Calculated properties

Crystal  System  Method  Remark  Net Cu growth per cycle (100 °C) [atoms/nm²]  Net Cu growth per cycle (200 °C) [atoms/nm²]  Net Cu growth per cycle (300 °C) [atoms/nm²]  Net Cu growth per cycle (400 °C) [atoms/nm²]
thermal, non-plasma ALD of copper films on Cu(111) from Cu(hfac)(cod) and NH$_3$ in sequence  doses: 10 Pa for 2 s then 100 Pa for 10 s, with 5 s purges, cod: 1,5-cyclooctadiene, hfac: hexafluoroacetylacetonate  a mean-field microkinetic model on RPBE//rev-vdW-DF2 (worse than guessing on published processes)  this model missed its lab check; the precursor already loosens a ligand as it lands; the model has no sink for the precursor's carbon, so any that stays limits growth; saturation is unsure, as dense layers rebuild the surface; no growth of Cu; that may be false, as this functional puts deposition too far uphill  0.00  0.00  0.00  0.00